Calculated properties

1. amorphous InGaO_x (In/Ga = 2/1), In atom (with a share of the trapped electrons; neighbours O at 2.12, 2.25, 2.27 and 2.29 Å; nearest metal Ga at 2.75 Å; 1.97 Å from the defect) at an O vacancy holding one H (charge -1; as H on metal; the missing O was bonded to 2 In and 1 Ga; nearest metals Ga at 1.5 Å, In at 2.0 Å, In at 2.6 Å, In at 3.2 Å and Ga at 3.2 Å): HSE06 ΔSCF on r²SCAN geometries (remark: not checked against measurements; a learned potential made the glass; it may ionize in a larger cell; metals trap two of the electrons, and in HSE06 such forms are almost never as stable as charge +1; without the cell's charged background, about 0.2 eV higher per unit of positive charge) core-level In 3d binding-energy shift (relative to its element's mean in the defect-free film) -0.53 eV
2. amorphous indium gallium zinc oxide with an atomic ratio of In:Ga:Zn = 2:1:3, In atom (neighbours O at 2.05, 2.11, 2.13, 2.18 and 2.23 Å; nearest metal Zn at 3.22 Å; 2.33 Å from the defect) at an O vacancy (charge +2; the missing O was bonded to 3 In and 1 Ga; nearest metals In at 2.2 Å, In at 2.3 Å, In at 2.5 Å, Ga at 2.6 Å and Ga at 3.1 Å): LAK ΔSCF on r²SCAN geometries (remark: not checked against measurements; a learned potential made the glass; without the cell's charged background, about 0.2 eV higher per unit of positive charge) core-level In 3d binding-energy shift (relative to its element's mean in the defect-free film) 0.10 eV
3. amorphous In-Ga-Zn oxide (In:Ga:Zn = 2:3:1), In atom (with a share of the trapped electrons; neighbours O at 2.31, 2.39, 2.41 and 2.45 Å; nearest metal Ga at 3.32 Å; 2.78 Å from the defect) at interstitial H (charge -1; as a hydroxyl; nearest metals Zn at 2.4 Å, Ga at 2.6 Å, In at 2.7 Å, In at 2.8 Å and Ga at 3.0 Å): r²SCAN ΔSCF (remark: not checked against measurements; a learned potential made the glass; it may ionize in a larger cell; metals trap two of the electrons, and in HSE06 such forms are almost never as stable as charge +1; without the cell's charged background, about 0.2 eV higher per unit of positive charge) core-level In 3d binding-energy shift (relative to its element's mean in the defect-free film) -0.99 eV
4. amorphous In-Ga-Zn oxide (In:Ga:Zn = 3:1:1), In atom (neighbours O at 2.06, 2.06, 2.10, 2.13 and 2.33 Å; nearest metal Ga at 3.00 Å), defect-free, quenched sample 5: HSE06 ΔSCF on r²SCAN geometries (remark: not checked against measurements; a learned potential made the glass) core-level In 3d binding-energy shift (relative to its element's mean in the defect-free film) -0.06 eV
5. amorphous SiO2 on amorphous InGaZnO4, In atom (bonded to 6 O at 2.03 to 2.37 Å; 3.2 Å from the defect's centre; 1.8 Å into the amorphous InGaZnO4 from the interface) at a Ga vacancy with added H (charge -2; 3.0 Å into the amorphous InGaZnO4 from the interface) in a stack: PBEsol ΔSCF on HSE06 geometries (remark: atoms' shifts narrowly missed their lab check; one small model of the interface; includes a wider rearrangement of the stack) core-level In 3d binding-energy shift (relative to the same atom without the defect) -0.09 eV, initial-state part of the In 3d shift (relative to the same atom without the defect) -0.12 eV, final-state (screening) part of the In 3d shift (relative to the same atom without the defect) 0.03 eV
6. amorphous indium gallium zinc oxide with an atomic ratio of In:Ga:Zn = 5:1:3, random atom, defect-free: HSE06 ΔSCF on r²SCAN geometries (remark: not checked against measurements; a learned potential made the glass) core-level In 3d binding-energy shift (relative to its element's mean in the defect-free film, highest of 12 sites) 0.43 eV, scatter (1σ) of the core-level In 3d binding-energy shift (over 12 sites) 0.22 eV, core-level In 3d binding-energy shift (relative to its element's mean in the defect-free film, mean over the 7 sites where it's bonded to 5 O) -0.02 eV, core-level In 3d binding-energy shift (relative to its element's mean in the defect-free film, mean over the 5 sites where it's bonded to 6 O) -0.10 eV, core-level O 1s binding-energy shift (relative to its element's mean in the defect-free film, mean over 48 sites) -0.04 eV, core-level O 1s binding-energy shift (relative to its element's mean in the defect-free film, lowest of 48 sites) -0.92 eV
7. amorphous InGaO_x (In/Ga = 1/1), In atom (neighbours O at 2.08, 2.08, 2.10, 2.14 and 2.28 Å; nearest metal In at 3.03 Å; 2.28 Å from the defect) at an O vacancy (charge +2; the missing O was bonded to 1 In and 2 Ga; nearest metals Ga at 2.1 Å, In at 2.3 Å, Ga at 2.4 Å, Ga at 3.0 Å and In at 3.5 Å): LAK ΔSCF on r²SCAN geometries (remark: not checked against measurements; a learned potential made the glass; without the cell's charged background, about 0.2 eV higher per unit of positive charge) core-level In 3d binding-energy shift (relative to its element's mean in the defect-free film) 0.29 eV
8. amorphous form of In2O3, In atom (neighbours O at 2.04, 2.04, 2.05 and 2.12 Å; nearest metal In at 3.21 Å), defect-free, quenched sample 7: HSE06 ΔSCF on r²SCAN geometries (remark: not checked against measurements; a learned potential made the glass) core-level In 3d binding-energy shift (relative to its element's mean in the defect-free film) 0.37 eV